Simulation summary

Formula & Space group & Case & Functional & Remark & Result \\
\hline
beta-silicon nitride & - & vacancy on the silicon sublattice (VSi) & hybrid DFT (HSE06) & v_Si(-4) may not be converged; v_Si can rearrange into a lower defect; shallow levels aren't counted & lowest stable charge state q$_{min}$ -4 e \\
CaMgGe2O6 & C2/c & Eu on Ca's site & r2SCAN with HSE06 band edges & - & unpaired-electron count n$_{unp}$ at a net charge of +1 6; unpaired-electron count n$_{unp}$ at a net charge of 0 7 \\
calcium selenate (CaSeO$_{4}$) & I4$_{1}$/a & (0 0 1) surface, terminated by 2 O over CaSe & DFT (r2SCAN) & - & position of filled surface states above the valence band edge 0.17 eV; directionally averaged tensile surface stress 1.2 N/m \\
Ge$_{0.5}$Ti$_{0.5}$O$_{2}$ & P4$_{2}$/mnm & disordered solid solution & DFT (r2SCAN) & - & V/N 9.9 Å³/atom \\